At the DFT (LDA) level, a two-dimensional (2D) nanosheet of Ni2PClBr2 [Pmm2, No. 25] (2L) shows a magnetic moment of 0.00 μB/atom.